## non-crystalline In-Ga oxide of metal composition In:Ga = 3:1, O atom (bonded to 3 In and 1 Ga; to 2 In and 2 Ga without the defect; 3.52 Å from the defect) at an O vacancy holding one H (charge -1; as H on metal; the missing O was bonded to 2 In and 2 Ga; nearest metals Ga at 1.8 Å, In at 2.3 Å, In at 2.6 Å, Ga at 3.4 Å and Ga at 3.5 Å)
HSE06 on r²SCAN geometries results
remark: such values missed their lab check; a learned potential made the glass; the structure isn't a minimum in HSE06; it may ionize in a larger cell; metals trap two of the electrons, and in HSE06 such forms are almost never as stable as charge +1; includes a lasting rearrangement of the glass
¹⁷O NMR quadrupolar coupling parameter C_Q: -3.62 MHz

## 2H-AlN, Ga at the Al position adjacent to Zn at the Al position, charge +1, spin 1, about Cs symmetry, nucleus: Al with 4 N at 1.87 to 1.91 Å, 1.91 Å from the atom with the most spin, mean of 2 alike
DD-PBE0 on HSE06 geometries results
remark: the isotropic part lacks core polarization
a_iso(²⁷Al): -11.5 MHz
²⁷Al anisotropic hyperfine constant b (A∥ = a + 2b): 0.59 MHz

## aminated monoclinic HfO2(001), with 3.8 bridging NH2 and 3.8 bridging OH per nm², reaction N-H* + ZnEt2 → N-ZnEt* + C2H6 (first ligand exchange), 1.06 nm² surface cell
transition-state theory on HSE06-D3(BJ)//r²SCAN+rVV10 results
remark: r2SCAN+rVV10 missed its lab check on barriers
log10 of the rate constant (s⁻¹) for reaction from the adsorbed state at 400 °C: 3.5

## bixbyite In2O3, Si at the In position adjacent to Si at the In position, charge +2, C1 symmetry, local vibrational mode: the 5th highest of 8 found about its light atoms, mainly a stretch of O-Si
r2SCAN meta-GGA results
remark: its lab check passed, but had no case like this; further local modes may be missing
harmonic wavenumber: 751 cm-1
mode wavenumber in the harmonic approximation when both Si atoms in the defect are ³⁰Si rather than ²⁸Si: 746 cm-1
harmonic wavenumber after ¹⁶O → ¹⁸O isotopic substitution of one oxygen atom 1.70 Å from the defect's silicon: 724 cm-1

## reaction Si3H8* → SiH3SiH2* + SiH3* on Si-terminated tetragonal MoSi2(112) precovered with 5.6 I per nm², 1.24 nm² surface supercell
harmonic transition-state theory on rev-vdW-DF2 results
remark: this method missed its lab check on clean surfaces' barriers; the surface itself rearranges; the layer rearranges into a higher form than its reference, and a lower one may exist; the barrier may be far too high, as the path may not begin at the reactant's lowest pose; the search may have missed a lower arrangement of the layer; only an estimate, as no saddle converged
log10 of the reverse rate coefficient in s⁻¹ per surface site at 300 °C, for unit coverages of the reacting species: -8.7

## layered hexagonal (held flat) GaN with Ca on 16.7% of the cation sites and Nb on 8.33% of the cation sites, stress-free, one quasi-random Ga36Ca8Nb4N48 cell
r²SCAN+rVV10 results
CN_eff(N): 3.7
average bond distance of N to its bonded neighbors: 2.007 Å

## MoO2Br2 on Si/Mo(321) at an Si precoverage of 5.4 atoms/nm², 1.11 nm² surface supercell
optB88-vdW//rev-vdW-DF2 results
remark: the same calculation in rev-vdW-DF2 missed its lab check on clean surfaces; it may split as it lands
adsorption energy, with more negative values meaning stronger binding: -4.03 eV

## β-Si3N4(0001) with 6.0 NH2/nm² and 6.0 NH/nm², band of the C-C stretch of CH2 bonded to C and Si (mixed with the C-C stretch of CH3 bonded to C; rock of CH3 bonded to C; the lower in wavenumber of 2 such; one mode per cell) at the reacting site after the step N-H* + Si(nPr)(OMe)3 → N-Si(nPr)(OMe)2* + MeOH, 1.5 nm² supercell
DFT (PBEsol) results
remark: not checked against measurements; the product may have lower forms; rough, from few k-points
integrated IR absorption intensity per cell, summed over both in-plane polarisations: 17 km/mol

## (111) face of bare nickel, ordered monolayer of the amine C6H7N (R-NH2 → RNH2*, R = phenyl)
BEEF-vdW on rev-vdW-DF2 geometries results
remark: not checked against measurements; a small difference, which magnifies errors
grafting energy per additional molecule between grafting densities of 3.21 and 3.85 nm⁻² (negative = favourable): -0.2 eV
grafting energy per additional molecule between grafting densities of 3.85 and 4.81 nm⁻² (negative = favourable): 1.0 eV

## bare (110)-oriented GaAs substrate, etch step F2(g) → F (on 1 As) + F (on 1 Ga) (F2 breaking its F-F bond), 1.35 nm² supercell
HSE06-D3(BJ)//r²SCAN+rVV10 results
remark: not checked against measurements
energy of the product state with respect to the non-interacting reactants: -6.09 eV

## Al-doped ZnTe (F-43m, 5.6×10²⁰ cm⁻³, 3.12% of Zn sites substituted), periodic impurity array (q = 0), undoped r2SCAN+rVV10 latt. params., w/o SOC
r2SCAN meta-GGA results
remark: the same calculation in HSE06 missed its lab check
calculated bandgap shift upon doping, measured between the host-like band edges: -0.019 eV

## H:Si(100)-2×1 with both atoms of every dimer singly terminated, reaction Si-H* + InMe2(dmp) → Si-InMe(dmp)* + CH4 (ligand exchange on a hydrogen-ended surface; dmp = 3-dimethylaminopropyl), 1.18 nm² surface cell
r²SCAN+rVV10 results
remark: not checked against measurements
adsorption energy E_ads of the reactant (negative = exothermic): -0.55 eV
overall reaction energy ΔE (isolated reactants → isolated products): -1.41 eV
E(separated products) − E(separated reactants) at the best site found: -1.48 eV
relative energy of the adsorbed product state before desorption (separated reactants = 0): -1.34 eV

## precursor complex for gas-phase protolysis, AlH(CH3)2 + HN(CH3)2 → AlH(N(CH3)2)(CH3) + CH4, singlet state
ωB97X-D3(BJ) results
Al-C bond length (bond that breaks during the reaction): 1.98 Å
Al-C Mayer bond order (bond broken by the reaction): 1.03
H-N bond length (bond that breaks during the reaction): 1.02 Å
H-N Mayer bond order (bond broken by the reaction): 0.94
Al-N internuclear distance for the bond formed in going from reactants to products: 2.06 Å
Mayer bond order of the Al–N bond formed in the reaction: 0.49

## GeS2 with an amorphous structure, reaction Ge-S + NH3 → Ge-NH2 + H-S of one molecule with one Ge-S bond, in the product, at one 2.42 Å Ge–S bond picked for a low product, with the attacked Ge bonded to 2 S, and the leaving S to 2 Ge at 89° to the bond
r²SCAN+rVV10 results
remark: a learned potential made the glass; other bonds change too; the search may have missed a lower form
distance between the attacked Ge and the leaving S: 4.26 Å
Ge···N separation of the attacked centre and the guest molecule's N: 2.04 Å
distance between the attacking molecule's nitrogen and the transferring hydrogen: 4.23 Å
S(leaving)–H(transferred) distance: 1.35 Å

## polar o-Hf0.5Zr0.5O2 co-doped on the cation sublattice with Sr (6.25%) and Nb (12.5%), stress-free, one Hf13Zr13Nb4Sr2O64 SQS, homogeneous ferroelectric reversal along the tetragonal-mediated path
r²SCAN+rVV10 results
average relative displacement of anions and cations on polarization reversal: 0.546 Å
effective charge per anion over the polarisation reversal path: -1.97 e

## gaseous Hf(OSiH2OSiH2OSiH2OSiH2(cyclo[CHCHCHCHCH]))(CH3)2Cp
ωB97X-D3(BJ) results
μ_tot: 1.87 D